{"formula": "C diffusion along the coincidence interface of Cu(111) with N-terminated wurtzite AlN(000-1)", "case": "coincidence-site match of 13:9 surface cells, θ = 13.9°, AlN strain -2.2%, -2.2%", "xc": "DFT-PBEsol", "remark": "the same calculation in r2SCAN missed its lab check; an idealized interface; the cell's two interfaces act on each other across the thin layer", "E(substitutional C) − E(most stable C state there) [eV]": 0.28, "E(C_i) − E(most stable C state there) [eV]": 0.00}
{"formula": "carbon diffusion in the W lattice", "xc": "RPBE", "remark": "the same calculation in r2SCAN missed its lab check", "E(substitutional C) − E(most stable C state there) [eV]": 1.24, "E(C_i) − E(most stable C state there) [eV]": 0.00}
{"formula": "C diffusion along the coincidence interface of Ir(111) with TiN(001)", "case": "coincidence-site match of 16:11 surface cells, θ = 4.3°, TiN strain 3.6%, 0.3%", "xc": "DFT-r2SCAN", "remark": "this method missed its lab check; an idealized interface", "E(substitutional C) − E(most stable C state there) [eV]": 1.82, "E(C_i) − E(most stable C state there) [eV]": 0.00}